Simulation summary

MgB2Br8 in P-3m1, at 8 GPa
functional: HSE06@PBE
computed lowest direct band-gap energy E_dir: 2.796 eV

ordered Sc0.6Al0.4N in I4/mmm
functional: WC
remark: doubtful: the gap is so narrow that the bands may be crossed or inverted
computed lowest direct band-gap energy E_dir: 0.035 eV

ZnK4P2 in R-3m, +0.5% biaxial strain in the (0001) plane
functional: PBE+rVV10L
computed lowest direct band-gap energy E_dir: 1.029 eV

Ge7Si9 in P3m1
functional: DFT (PBE)
remark: doubtful: the gap is so narrow that the bands may be crossed or inverted
computed lowest direct band-gap energy E_dir: 0.240 eV